With SevenNet-0 (machine-learned potential), we obtain for lithium replacing sodium in cubic NaO3Cl (1-in-8 replacement) a substitution energy of 0.14 eV.